DFT results

Q: What does HSE06@PBE give for SbSI (Pnma) (started as Pnma)?
A: The computed smallest direct gap is 2.326 eV.
Measurements on it find a smallest direct gap of 1.88 eV (paraelectric, along c, 298 K, E parallel to c, absorption edge).

Task: estimate the revPBE result for GaAlAs₂ (Cm).
Answer: computed smallest direct gap 1.059 eV